DFT results

Formula, System, Functional, Remark, Transition level above valence band of amorphous InGa3Zn2O8 (+1/-1) [eV]
indium substituting for hafnium near the interface of amorphous HfO₂ on amorphous InGa₃Zn₂O₈, "0.4 Å into the amorphous HfO2 from interface 1, at a site bonded to 6 O", TASK, one site in one model; involves a charge at which the stack's own anions bond to each other; not converged with the cell's size; the same calculation in HSE06 missed its lab check, 0.76
interstitial Cl near the a-Al₂O₃/a-InGa₃Zn₂O₈ interface, "1.3 Å into the amorphous InGa3Zn2O8 from interface 2, bonded to 1 Ga + 1 In + 1 Zn at charge +1, bonded to 1 Ga + 1 Zn at charge -1", r2SCAN, one site in one model; the glass itself may hold the carrier; includes a wider rearrangement of the stack; involves a charge at which the stack's own anions bond to each other; the defect moves or rebonds away from this site; not converged with the cell's size; the same calculation in HSE06 missed its lab check, 0.69